| Crystal | Symmetry | Case | Theory | Remark | me* [m0] |
|---|---|---|---|---|---|
| β-AgGaO2 | - | -1% biaxial strain in the (100) plane | GGA-PBEsol | doubtful: the gap is so narrow that the bands may be inverted | 0.26 |
| trigonal SnZnSSe | P3m1 | - | HSE | - | 0.54 |